DFT results

Crystal & Space group & Case & Method & Remark & Result \\
\hline
P2Te2O9 & #9 & sulfur on the oxygen site (S_O), position 4a, x/a = 0.48, y/b = 0.11, z/c = 0.39 & r2SCAN with HSE06 band edges & further charges may be stable & (2+/0) charge transition level above the VBM 1.59 eV; (2+/0) charge transition level below the CBM 3.48 eV \\
CuZn2AlS4 & I-42m & S vacancy & r2SCAN with HSE06 band edges & - & (2+/0) charge transition level above the VBM 0.91 eV; (2+/0) charge transition level below the CBM 2.18 eV; acceptor ionization energy (0/-) 2.36 eV; (0/-) charge transition level below the CBM 0.72 eV; (-/2-) charge transition level above the VBM 2.92 eV; (-/2-) charge transition level below the CBM 0.16 eV \\